| Formula | Space group | Theory | Result |
|---|---|---|---|
| rhombohedral Ca3Mg7Ag2 | R-3m, No. 166 | r2SCAN meta-GGA | states at the Fermi level per eV per atom of its element (Ca 3d) 0.75; states at the Fermi level per eV per atom of its element (Ag 4d) 0.028 |
| monoclinic NaVH3BP2O10 | C2/c, No. 15 | r²SCAN+U | field gradient Vzz (P) 2.90 ×10²¹ V/m²; field gradient's asymmetry (P) 0.31 |
| Cs2AgLuCl6 | Fm-3m | r²SCAN+rVV10 | highest NQR line (Cl) 6.37 MHz |
| rhombohedral Ca2YZn9 | R-3m, No. 166 | r2SCAN meta-GGA | mean Bader charge (Ca) 1.30 e; mean Bader charge (Y) 1.62 e; mean Bader charge (Zn) -0.47 e |
| orthorhombic Na2TiGeS5 | Cmc21, No. 36 | r2SCAN meta-GGA | calculated least direct gap 1.39 eV |
| triclinic silicon pyrophosphate | P-1, No. 2 | r²SCAN + spin-orbit coupling | r2SCAN gap with the coupling 6.83 eV |
| alpha-caesium bifluoride | - | r2SCAN meta-GGA | electron density of states mass 0.53 m_e; effective density of conduction states at 300 K 9.6e+18 per cm³; distance to the next conduction band 1.33 eV; hole mass 5.2 m_e; hole density of states mass 4.6 m_e; effective density of valence states at 300 K 2.5e+20 per cm³ |
| orthorhombic C10H12AgF4N2NbO3 | Cmme, No. 67 | r²SCAN+rVV10 | mean Bader charge (Ag) 0.66 e; mean Bader charge (Nb) 3.04 e; mean Bader charge (C) 0.20 e; mean Bader charge (O) -1.17 e; mean Bader charge (N) -1.30 e; mean Bader charge (H) 0.27 e |
| monoclinic Ta2NbTe6 | C2/m, No. 12 | r²SCAN+rVV10 | mean interband ε2 from 800 to 2500 nm 14 |
| tetragonal HfMoIr6 | P4/mmm, No. 123 | r2SCAN meta-GGA | mean Bader charge (Hf) 1.90 e; mean Bader charge (Mo) 1.26 e; mean Bader charge (Ir) -0.53 e |
| Bi2ZnO4 | C2/m | r2SCAN meta-GGA | nearest neighbours (Zn–O) 1.99 Å; nearest neighbours (Bi–O) 2.14 Å |
| triclinic MnNbO3 | P-1, No. 2 | r²SCAN+U | elastic constant (C45) 6.6 GPa; elastic constant (C46) 2.8 GPa; elastic constant (C56) 6.5 GPa |